Calculated properties

Formula & Symmetry & Case & Method & Remark & Surface energy per unit area [J m⁻²] \\
\hline
Sn$_{2}$PbSSe$_{2}$ & I4/mmm, no. 139 & (1 1 0) surface, 14.8 Å film & HSE06 & doubtful: it includes the strain energy of another functional's geometry & 0.13 \\
AlTaSi & P3$_{2}$12, no. 153 & (0001) surface, 9.0 Å film & HSE06 & doubtful: it includes the strain energy of another functional's geometry & 2.22 \\